RuCoSi<sub>2</sub>(100) surface (P2<sub>1</sub>), 13.7 Å thick by DFT-PBEsol -> mean NN distance 2.309 Å, film thickness (nucleus to nucleus) 12.51 Å, minimum nearest-neighbour distance 2.282 Å
As<sub>2</sub>Sb<sub>2</sub>SeTe<sub>4</sub>S, ultrathin sheet by DFT-PBEsol -> mean NN distance 2.730 Å, thickness t measured between outermost atomic centres 7.040 Å, cell parameter a 4.014 Å, b lattice parameter 6.994 Å, average distance from Te to its 3 nearest neighbors 2.951 Å, average distance from S to its 3 nearest neighbors 2.611 Å
RuCu2Al6 (P-3m1), (10-10) surface, 10.6 Å film by DFT-PBE -> mean NN distance 2.480 Å, film thickness (nucleus to nucleus) 9.306 Å, minimum nearest-neighbour distance 2.431 Å
TaW(010) surface (Cmme), 6.9 Å thick by DFT-r2SCAN -> mean NN distance 2.738 Å, film thickness (nucleus to nucleus) 4.629 Å, minimum nearest-neighbour distance 2.694 Å
SnSO4 (Pnma), sheet, 1 layer by rev-vdW-DF2 -> mean NN distance 1.605 Å, thickness t measured between outermost atomic centres 4.989 Å, cell parameter a 5.402 Å, b lattice parameter 9.329 Å
ordered GaTe<sub>0.5</sub>Se<sub>0.5</sub> (P6<sub>3</sub>mc), ultrathin sheet, 1 layer thick by r2SCAN+D3(BJ) -> mean NN distance 2.497 Å, thickness t measured between outermost atomic centres 4.844 Å, cell parameter a 3.917 Å
6R-TaS2 (R3m), sheet, 2 layers by PBE+D3(BJ) -> mean NN distance 2.467 Å, thickness t measured between outermost atomic centres 8.964 Å, average spacing between adjacent layers 5.854 Å
In<sub>2</sub>Si<sub>2</sub>O<sub>7</sub>(110) surface (C2/m), 10.4 Å thick by DFT-PBEsol -> mean NN distance 1.727 Å, film thickness (nucleus to nucleus) 9.533 Å, minimum nearest-neighbour distance 1.624 Å
WTiO<sub>4</sub>(100) surface (I-4m2), 3.9 Å thick by DFT-PBEsol -> mean NN distance 1.856 Å, film thickness (nucleus to nucleus) 2.916 Å, minimum nearest-neighbour distance 1.781 Å
LiMg2Ga (Fm-3m), (110) surface, 9.2 Å film by DFT (LDA) -> mean NN distance 2.808 Å, film thickness (nucleus to nucleus) 7.255 Å, minimum nearest-neighbour distance 2.783 Å
HfZrCN(110) surface (P4/mmm), 6.9 Å thick by DFT-PBE -> mean NN distance 2.252 Å, film thickness (nucleus to nucleus) 4.789 Å, minimum nearest-neighbour distance 2.181 Å
InP(110) surface, 8.3 Å thick by DFT-PBEsol -> mean NN distance 2.520 Å, film thickness (nucleus to nucleus) 6.730 Å, minimum nearest-neighbour distance 2.509 Å
AgCrSe<sub>2</sub>(11-20) surface (R3m), 3.8 Å thick by DFT-PBE -> mean NN distance 2.466 Å, film thickness (nucleus to nucleus) 2.443 Å, minimum nearest-neighbour distance 2.403 Å